## red lead (Pb₃O₄), iron atom occupying a lead lattice site (3-fold site), sublattice concentration 1/12
DFT-r2SCAN results
substitution energy: 0.47 eV

## magnesium orthovanadate [Cmce], hafnium atom occupying a vanadium lattice site, sublattice concentration 1/4
N12 results
net spin moment of the cell: 1 μB
largest spin moment on one atom: 0.269 μB

## ScY₂N₃ [Immm]
DFT-HSE06 results
computed smallest direct gap: 1.530 eV

## ZnIrLa [Pnma], (001) surface plane, slab thickness = 12.3 Å
HSE03 results
work function: 2.45 eV